Simulation summary

interstitially incorporated Y in amorphous Zr₂Al₂O₇, net charge +3, mean of per-cell minimum-energy sites; DFT-r2SCAN (remark: a learned potential made the glass); Bader partial charge of yttrium 2.27 e; M_tot 0.0 μ_B